Simulation summary

OFR2 run on cubic Rh₇Pd intermetallic (Fm-3m), Au_Pd center, 1 in 4 finished: density of states N(E) averaged over approximately E_F ± 0.4 eV = 1.551 states/eV per atom
TM run on B20 AlPd finished: density of states N(E) averaged over approximately E_F ± 0.4 eV = 0.275 states/eV per atom